When Ni_Cr in A15 Cr3Ge (1 out of 24) is calculated with HSE06, the DOS near E_F (about ±0.4 eV) is 0.545 states/eV per atom. When the (100) surface of Nb2Fe (space group I4/mmm) (4.7 Å film) is calculated with PBEsol, the net magnetic moment μ is 0.51 μ_B/atom. We ran PBEsol+DMFT on a (0 1 0)-oriented surface of orthorhombic iron arsenide (Fe5As) (space group Cmmm) (thickness t = 17.8 Å) and found that its calculated band gap is 0.00 eV. We ran PBEsol on Ce_Sr in scheelite-type SrMoO4 (space group I41/a) (1 out of 4) and found that its total magnetization of the cell is 2 μB and its maximum spin magnetic moment on a single atom is 0.868 μB. When monoclinic intermetallic Mg4Ru2IrAu (space group C2/m) is calculated with PBEsol (remark: doubtful: the average over energy may be far from the value at the Fermi level itself, and can even change the other way), the DOS near E_F (about ±0.4 eV) is 1.047 states/eV per atom. When a neutral Ba vacancy (site 2 of 2) in Ba3Hf2MnO9 (space group P-3m1) (30-atom cell) is calculated with PBEsol, the mean radial shift ⟨Δr⟩ of the defect's first neighbours (negative if inward) is 0.026 Å and the maximum atomic displacement in the host lattice is 0.123 Å. We ran HSE06 on a (0 0 1)-oriented surface of orthorhombic Sc3GeTe2 (space group Fddd) (thickness t = 12.0 Å) (remark: doubtful: it includes the strain energy of another functional's geometry) and found that its E_surf is 1.40 J/m². When Ta_Os in rhombohedral lithium osmium chloride (Li2OsCl6) (space group R-3) (1 out of 4) is calculated with r2SCAN (remark: doubtful: it includes the strain energy of another functional's geometry), the substitutional energy is -5.25 eV. We ran HSE06 on V_Ba⁰ (12-fold site) in trigonal barium lanthanum iron oxide (Ba3LaFe2O9) (space group P-3m1) (pure-element reservoirs, 30-atom supercell) (remark: doubtful: it includes the strain energy of another functional's geometry) and found that its defect formation energy is 9.25 eV. When Sb substituting for Zn (site 3 of 3) in CdZn6S7 (space group C2) (1 in 12) is calculated with PBEsol (remark: doubtful), the total magnetization of the cell is 0.500 μB and the maximum spin magnetic moment on a single atom is 0.146 μB. When a (0 1 0)-oriented surface of monoclinic In2B2PAs3 (space group Cm) (thickness t = 5.6 Å) is calculated with PBEsol (remark: doubtful: the gap is so narrow that the bands may be crossed or inverted), the calculated smallest direct gap is 0.179 eV. We ran PBEsol on Ta_i⁰ in trigonal ordered Ta0.5Nb0.5C (space group P31m) (pure-element reservoirs, 36-atom supercell) and found that its defect formation energy is 0.07 eV. When orthorhombic Zr6N2O (space group Pnnm) is calculated with BEEF-vdW, the DOS near E_F (about ±0.4 eV) is 0.704 states/eV per atom. When a (0 0 1)-oriented surface of monoclinic CsC2N5 (space group C2/c) (thickness t = 6.0 Å) is calculated with r2SCAN, the calculated smallest direct gap is 4.991 eV. When tetragonal intermetallic Mn2FePdNi2 (space group P4mm) is calculated with r2SCAN, the net magnetic moment μ is 2.14 μ_B/atom. When Hf_Nb in tetragonal intermetallic TaNb2MoCo8 (space group P-4m2) (1 out of 4) is calculated with r2SCAN, the spin polarisation near the Fermi level is -10.87 % and the maximum spin magnetic moment on a single atom is 1.635 μB. We ran PBEsol on a (0 1 0)-oriented surface of orthorhombic intermetallic MnCo3Ga2 (space group Cmmm) (thickness t = 17.8 Å) and found that its workfunction is 4.87 eV. When BaCaNi4Ge2 (space group P-6m2) is calculated with r2SCAN+rVV10 (remark: doubtful: it includes the strain energy of another functional's geometry), the formation energy is -0.40 eV per atom. When a (11-20)-oriented surface of trigonal ytterbium aluminum silicide (YbAl2Si2) (space group P-3m1) (thickness t = 4.1 Å) is calculated with MS-PBEl (remark: doubtful: it includes the strain energy of another functional's geometry), the E_surf is 0.96 J/m². We ran TASK on rock-salt GaTe (space group Fm-3m) and found that its DOS near E_F (about ±0.2 eV) is 0.378 states/eV per atom and its average v_F is 11.77 10⁵ m/s. We ran r2SCAN on Ta_W (next to 2 Mo, 1 Nb and 5 W) in monoclinic intermetallic NbW4Mo (space group C2/m) (1 out of 24) and found that its cell parameter a is 9.542 Å, its b lattice parameter is 4.520 Å, its c lattice constant is 5.501 Å, its mean distance between the dopant and its 8 nearest neighbours is 2.785 Å and its change in cell volume per atom is 0.341 %. We ran r2SCAN on monoclinic ordered Na0.5Li0.5N3 (space group P2/m) and found that its average volume per atom is 12.1 Å^3/atom. We ran PBEsol on a neutral Li-on-Al antisite in Li2PtAl (space group F-43m) (64-atom cell, from the pure elements) and found that its defect formation energy is 1.11 eV. We ran PBEsol+U on the (100) surface of U3O8 (space group Cmmm) (10.4 Å film) (remark: doubtful: it includes the strain energy of another functional's geometry) and found that its E_surf is 0.40 J/m².